Computed values

Compound & Space group & System & Method & Density of states within about 0.4 eV of the Fermi level [states/eV per atom] \\
\hline
Sc4SeS3 & Pm-3m & neutral S vacancy, 32-atom cell & OFR2 & 0.581 \\
Sr-Pd-Ag-Bi compound Sr2Pd3AgBi4 & #115 & neutral Pd vacancy (V_{Pd}) (5-fold site), 30-atom supercell & hybrid DFT (HSE06) & 0.402 \\